Calculated properties

Compound	Symmetry	Functional	Formation energy [eV/atom]	expt.
Mn5Sn7	I4mm, no. 107	r²SCAN	0.04	-
Zn2W3O8	P63mc	r²SCAN+U	-1.88	-
MnFeNi2B4	Pmm2	r²SCAN	-0.31	-
Mo4Te5Se3	Cm, no. 8	r²SCAN+rVV10	-0.46	-
zircon (ZrSiO4)	-	r²SCAN	-3.44	formation enthalpy = -2033.4 kJ/mol (zircon, 298 K)
Ge2SeS	Pmc2_1, no. 26	r²SCAN+D4	-0.25	-
NdZn3Sn	I4mm, no. 107	r²SCAN	-0.46	-
KLiSn2Te3	P63mc	r²SCANh	-0.67	-
OF2	Imm2, no. 44	r²SCAN+rVV10	-0.02	-
Li5MgHf18N24	P-3m1, no. 164	r²SCAN	-1.80	-
WB2P4	P6_3/mmc, no. 194	HSE	-0.40	-
Sc3O2S2	R-3m	r²SCAN	-2.97	-
Cs5TlSc2(BO3)4	P-1	r²SCAN	-2.57	-
NaYSnS4	P2/c, no. 13	HSEsol	-1.35	-
Fe5AlS8	R-3m	r²SCAN	-0.67	-
antiperovskite Mn3CuN	Pm-3m	r²SCAN	-0.32	-
Sc4RuGa3	P4/mmm, no. 123	r²SCAN	-0.69	-
MgSn3Te4	R3m	r²SCAN+rVV10	-0.43	-
AcSb2	C2/m, no. 12	r²SCAN+rVV10	-1.00	-
CoFe3Rh8O16	P-4m2	r²SCAN+U	-1.14	-
Mg2HfN2	R-3m, no. 166	r²SCAN+rVV10	-1.29	-
ZnAuPS4	I-4, no. 82	r²SCAN+rVV10	-0.35	-
Sr4TaO6	P4/mmm, no. 123	r²SCAN	-2.99	-
Rh2O3	Pbcn	r²SCAN	-0.91	Rh2O3 (phase not stated): formation enthalpy = -383 kJ/mol (298 K)
Ta2WRu	Fm-3m, no. 225	r²SCAN	-0.32	-
MoP2S2	P3m1, no. 156	HSE06+D3	-0.54	-
Li3MnAl3O8	R-3m, no. 166	r²SCAN+U	-2.81	-
Sc4SiBiTe2	R-3m, no. 166	r²SCAN	-1.08	-
CuCd3AlTe5	C2221	r²SCAN+rVV10	-0.46	-
CaOs4B4	P4_2/n, no. 86	r²SCAN	-0.32	-
ZnMoN2	R3m	rev-vdW-DF2	-0.43	-
CuNi2O4	Fd-3m, no. 227	r²SCAN	-1.00	-